TASK gives SnGe₅SeTe₅ (Cm) ([001] axis strained uniaxially by +3%) (remark: doubtful: the cells may differ in a second way, such as a distortion that only some of them made, so their differences needn't come from the stated change) a calculated Eg (direct) of 0.871 eV.

DFT (PBEsol) gives Ba4Ta2O9 (P63/m) (-1.2% uniaxial strain along [1-100]) (remark: without LO-TO splitting) a highest phonon wavenumber at q = 0 (without LO–TO splitting) of 792 1/cm.

r²SCAN+D3(BJ)-ATM predicts that C₄H₆N₄O₃Se₂ (P-1) (biaxially strained by -2.4% in the (100) plane) (remark: doubtful) has a reciprocal of the direction-averaged inverse hole effective mass of 5.511 m₀.

DFT-LDA predicts that Ni₃CuAl₂ (P3m1) (biaxially strained by +1.2% in the (11-20) plane) has an atomic volume of 12 Å³/atom.

AM05 predicts that FeAg₃F₇ (Cmmm) has a net magnetization of 0.4 μ_B/atom.

r²SCAN+D3(BJ) gives C₁₂H₈O₂S (C2/c) (at 1 GPa) a me* of 3.15 m₀.

DFT (r2SCAN) gives Ti₄CoCu (P4/mmm) an atomic volume of 15 Å³/atom.

PET-MAD-S 1.6 (machine-learned potential) predicts that IrCu₃Al₃ (R3m) (remark: without LO-TO splitting) has a highest phonon wavenumber at q = 0 (without LO–TO splitting) of 413 1/cm.

BEEF-vdW gives KRhS₂ (R3m) a lowest ω_opt(Γ) (< 0 if imaginary) of 102.2 1/cm.

PET-OMat-S+D3(BJ) (machine-learned potential) gives Sn4SiCGe4 (P1) (at 1 GPa) an atomic volume of 24 Å³/atom.

DFT-LDA gives ordered Mg₀.₅Zn₀.₅Se (P-6m2) ([0001] axis strained uniaxially by +1%) a calculated bandgap energy of 0.0 eV.

DFT (r2SCAN) predicts that BaAl₂TiO₆ (R32) has an atomic volume of 11 Å³/atom.